First-principles data

compound, case, theory, remark, energy to move that O into the electrode [eV]
a shorted capacitor of polar (Pca21) HfO2 (001) between IrAl(110) electrodes, "8 cation planes thick, CsCl-type IrAl strained to fit the film, abrupt single-domain model, polarization counted from cubic fluorite, polarized from bottom to top, with one O moved from the film's outermost layer into the electrode at the bottom interface, one per 79 Å², neutral cell", r²SCAN+rVV10, this method missed its lab check, 3.60
a shorted capacitor of polar (Pca21) HfO2 (001) between Rh(110) electrodes, "8 cation planes thick, fcc Rh strained to fit the film, abrupt single-domain model, polarization counted from cubic fluorite, polarized from bottom to top, with one O moved from the film's outermost layer into the electrode at the bottom interface, one per 79 Å², neutral cell", PBEsol on r²SCAN+rVV10 geometries, the same calculation in r2SCAN+rVV10 missed its lab check, 2.88